* NbPdAl (space group I4mm): PBEsol orientationally averaged ρλ figure of merit 16.71 10⁻¹⁶ Ω m², ρλ figure of merit for basal-plane transport 13.89 10⁻¹⁶ Ω m², ρλ figure of merit for c-axis transport 28.16 10⁻¹⁶ Ω m², isotropic Poisson ratio (VRH) 0.297, longitudinal sound speed in the polycrystalline material 5.989 km s⁻¹, speed of sound (shear waves, polycrystal) 3.218 km s⁻¹
* TaPdS2 (space group R-3m): PBEsol orientationally averaged ρλ figure of merit 21.83 10⁻¹⁶ Ω m², ρλ figure of merit for basal-plane transport 17.11 10⁻¹⁶ Ω m², ρλ figure of merit for c-axis transport 48.71 10⁻¹⁶ Ω m², isotropic Poisson ratio (VRH) 0.321, longitudinal sound speed in the polycrystalline material 4.801 km s⁻¹, speed of sound (shear waves, polycrystal) 2.463 km s⁻¹